We ran r2SCAN+rVV10 on SrSiF6 (R-3m) and found that its D_calc is 4.17 g/cm3, its energy above the convex hull of competing phases is -131 meV per atom and its energy of cohesion is 5.37 eV atom⁻¹. We ran r2SCAN+rVV10 on Cu2BeGeS4 (I-42m) and found that its shear modulus G is 44 GPa and its Young's modulus of elasticity is 113 GPa.